According to r²SCAN+rVV10, a (0001)-oriented Ni₃GeTe₂ surface (space group P6₃/mmc) (no spin) has an electron work function of 4.41 eV.

According to r2SCAN meta-GGA, the (30-32) surface of Sc2WB6 (space group P6/mmm) has an electron work function of 4.08 eV.

According to r2SCAN meta-GGA, the (11-2) surface of monoclinic Co4Al13 (space group C2/m) (no spin) has an electron work function of 4.41 eV.

According to r2SCAN meta-GGA, a (010)-oriented CrPd surface (space group Cmcm) has an electron work function of 4.42 eV.

According to r2SCAN meta-GGA, a (010)-oriented LiMnIr₆ surface (space group Pmmm) has an electron work function of 3.03 eV.

At the r2SCAN meta-GGA level, a (211)-oriented Ba₂MgNbO₆ surface (space group Fm3̄m) shows an electron work function of 5.81 eV.

According to DFT (PBEsol), a (010)-oriented HoScMg surface (space group Pnma) has an electron work function of 3.38 eV.

According to r2SCAN meta-GGA, a (111)-oriented Hf₂Ni surface (space group Fd3̄m) (no spin) has an electron work function of 3.27 eV.

According to r2SCAN meta-GGA, a (102)-oriented Fe₂Ni surface (space group I4/mmm) has an electron work function of 4.36 eV.

At the r2SCAN meta-GGA level, the (10-12) surface of Mn3Ni2Zn (space group P-3m1) shows an electron work function of 4.50 eV.

At the r2SCAN meta-GGA level, a (001)-oriented MnP-type nickel germanide surface (no spin) shows an electron work function of 4.55 eV.

At the r2SCAN meta-GGA level, a (110)-oriented CaInSn₂ surface (space group P4/mmm) shows an electron work function of 3.86 eV.

According to r2SCAN meta-GGA, a (110)-oriented Pd₅Cd₂In₂ surface (space group I4/mmm) has an electron work function of 4.55 eV.

At the r2SCAN meta-GGA level, a (102̄)-oriented Sc₄Co₂Cd₂In₃ surface (space group P2/m) shows an electron work function of 3.42 eV.

According to r2SCAN meta-GGA, a (111)-oriented Y₆Al₂C surface (space group Fm3̄m) has an electron work function of 3.61 eV.

According to r2SCAN meta-GGA, a (102)-oriented Fe₃Rh surface (space group I4/mmm) has an electron work function of 4.06 eV.

According to r2SCAN meta-GGA, a (132̄)-oriented Ta₆O surface (space group C2/c) has an electron work function of 4.52 eV.

According to r2SCAN meta-GGA, the (011) surface of CaRuIr (space group Imma) has an electron work function of 2.57 eV.

According to r2SCAN meta-GGA, a (112̄3)-oriented ruthenium monoboride surface (space group P6₃/mmc) has an electron work function of 4.74 eV.

At the r2SCAN meta-GGA level, a (001)-oriented ScSbTe surface (space group P4/nmm) shows an electron work function of 5.55 eV.

According to r2SCAN meta-GGA, a (111)-oriented La₂GaGe₂ surface (space group C2/m) has an electron work function of 2.97 eV.

At the r2SCAN meta-GGA level, a (202̄1)-oriented ZrTi₂ surface (space group P6/mmm) shows an electron work function of 3.20 eV.

At the r²SCAN+rVV10 level, a (0001)-oriented NbSi₂P₄ surface (space group R3m) shows an electron work function of 5.63 eV.

According to DFT (PBEsol), a (101̄0)-oriented Y₃Al₅Si surface (space group P6̄2m) has an electron work function of 4.28 eV.

According to r2SCAN meta-GGA, a (113)-oriented Fe₈NiPd₃ surface (space group P4/mmm) has an electron work function of 4.67 eV.

According to r2SCAN meta-GGA, a (101̄2)-oriented AcPtSb surface (space group P6₃/mmc) has an electron work function of 3.53 eV.

According to r2SCAN meta-GGA, a (101̄)-oriented AgCuF₅ surface (space group C2/c) has an electron work function of 8.32 eV.

At the r²SCAN+rVV10 level, a (111̄)-oriented TiWO₄ surface (space group C2/m) shows an electron work function of 4.16 eV.

At the r2SCAN meta-GGA level, the (01-12) surface of Sc2ZrN2Se (space group P-3m1) shows an electron work function of 2.60 eV.

At the r2SCAN meta-GGA level, the (111) surface of Hf3TiNi2 (space group Fd-3m) (no spin) shows an electron work function of 3.27 eV.

At the r2SCAN meta-GGA level, a (210)-oriented triiron silicide surface (space group Pm3̄n) shows an electron work function of 4.44 eV.

At the r2SCAN meta-GGA level, a (101̄0)-oriented Sr₂Tl surface (space group P6̄2m) shows an electron work function of 2.63 eV.